When U₂AsN₂ [P3̄m1] is calculated with HSE06, the calculated energy gap for one spin direction is 1.41 eV.
We ran r²SCAN on Al₃Ga₂Y₃ [Cmcm] and found that its shortest Ga–Al distance is 2.59 Å and its shortest Y–Al distance is 3.06 Å.
We ran r²SCAN on LaMgPd2P2 [P-3m1] and found that its average Bader volume per La atom is 20.8 Å^3, its average Bader volume per Mg atom is 5.8 Å^3, its average Bader volume per Pd atom is 20.8 Å^3 and its average Bader volume per P atom is 21.2 Å^3.
We ran r2SCAN+rVV10 on PbSr₅Te₆ [C2/m] and found that its shortest Pb–Te distance is 3.30 Å and its shortest Sr–Te distance is 3.32 Å.
When Cr₃Mo₂B₄ [P2₁/c] is calculated with r²SCAN, the elastic stiffness constant C46 is -13.4 GPa.
We ran r²SCAN on Cu4NiGe2S7 [C2] and found that its Cu 3d PDOS at E_F (states/eV/Cu atom) is 0.023, its Ni 3d PDOS at E_F (states/eV/Ni atom) is 0.30, its Ge 4s PDOS at E_F (states/eV/Ge atom) is 0.002, its Ge 4p PDOS at E_F (states/eV/Ge atom) is 0.011 and its S 3p PDOS at E_F (states/eV/S atom) is 0.025.
We ran r²SCAN on Zn₂Pt₂Ba [I4/mmm] and found that its Ba 5d PDOS at E_F (states/eV/Ba atom) is 0.37, its Pt 5d PDOS at E_F (states/eV/Pt atom) is 0.24 and its Zn 3d PDOS at E_F (states/eV/Zn atom) is 0.007.
When Fe₅Y₂C₄ [Fmmm] is calculated with r²SCAN, the volume-normalized absorption cross section of a small nanosphere in water (400–700 nm) is 13 μm²/μm³ and the volume-normalized absorption cross section of a small nanosphere in water (700–1350 nm) is 5.0 μm²/μm³.
When Rh₃Ni₃Ti₂ [Pmmm] is calculated with r²SCAN, the real dielectric function ε_1(633 nm) is 11 and the absorptive part ε_2 of the complex permittivity for 633 nm light is 52.
We ran r²SCAN on Al₄Ni₃Fe [P4/mmm] and found that its imaginary dielectric function ε_2 (interband only) at 0.5 eV is 88, its imaginary dielectric function ε_2 (interband only) at 0.75 eV is 41, its imaginary dielectric function ε_2 (interband only) at 1 eV is 28, its imaginary dielectric function ε_2 (interband only) at 1.25 eV is 18, its imaginary dielectric function ε_2 (interband only) at 1.5 eV is 14 and its imaginary dielectric function ε_2 (interband only) at 2 eV is 11.
When PdRu₂Sc₈ [Imm2] is calculated with r²SCAN, the g(E_F) is 1.09 per eV per atom.
When MoSr₃O₆ [R3̄] is calculated with r²SCAN, the elastic shear modulus is 37.6 GPa, the elastic modulus is 100 GPa, the ν is 0.34, the calculated density is 4.74 g/cm³, the hydrostatic bulk modulus is 102 GPa and the elastic anisotropy index Aᵁ is 0.37.
When GaAgNi₂ [P4/mmm] is calculated with r²SCAN, the width of the hyperbolic region is 0.00 eV and the avg. Im ε_inter for λ from 800 to 2500 nm is 56.
When Ba3AlS4Br [Pnma] is calculated with r2SCAN+rVV10, the energy offset between the first and second valence bands is 0.00 eV.
When CuNi5Br12 [C2/m] is calculated with r2SCAN+U+rVV10, the V/N is 24 Å^3/atom.
When AuY₃C [Pnma] is calculated with r²SCAN, the plasma frequency ω_p is 1.75 eV, the Fermi-surface rms average of v_F is 1.88 ×10⁵ m/s, the electrical resistivity times electron MFP is 34.2 ×10⁻¹⁶ Ω m², the minimum unscreened plasma frequency is 1.41 eV, the Drude plasma energy (maximum over directions) is 2.23 eV and the figure of merit ρλ along the optimal transport axis is 23.1 ×10⁻¹⁶ Ω m².